Computed values

MnPt3O8, Pt-site Cr (Cr(Pt)) in a sheet, 1 of 9 replaced / PBEsol / net spin magnetic moment per cell 11 Bohr magnetons / maximum atom-resolved spin moment 2.606 Bohr magnetons
WVO4 (010) surface (Pmn2_1), film thickness 9.4 Å / HSE06 / calculated energy gap 0.00 eV
MnHfF6 (R-3) / r2SCAN / formation energy -3.64 eV per atom
Ni2Ge (P-62m), Ge-site Al (Al(Ge)) (site 1 of 2), 1 of 9 replaced / r2SCAN+rVV10+SOC / substitution energy -0.29 eV